First-principles data

crystal & symmetry & system & functional & remark & formation energy [eV] \\
\hline
trigonal HfOsP & P31m & neutral phosphorus vacancy (V$_\text{P}$) (next to 3 Hf and 6 Os), 27-atom host supercell, chemical potentials taken from the elemental phases & HSE & doubtful: it includes the strain energy of another functional's geometry & 1.13 \\